Compound & Space group & Functional & Bulk modulus K [GPa] \\
\hline
TaCo5 & #65 & EAM (force field) & 197 \\
Sr3SiS & Imma & DFT (PBEsol) & 35 \\
AgAl6 & #166 & PET-MAD-S 1.6 (machine-learned potential) & 89 \\
Mg7In2 & P-31m & MACE-MPA-0 (machine-learned potential) & 37 \\